DFT results

| compound | system | functional | remark | zero-point correction to the barrier [eV] | rate prefactor (300 °C) [s⁻¹] |
|---|---|---|---|---|---|
| diffusion of F toward the bulk at the Ni/Si-terminated NiSi(010) surface | b<a<c, 1.7 F/nm², from the preferred site on the surface down to the preferred site no deeper than 2.15 Å | rev-vdW-DF2 | not checked against measurements; rough, as the saddle is mainly a motion of other atoms; the saddle leads to a state with a displaced host atom | -0.02 | 3.1e+12 |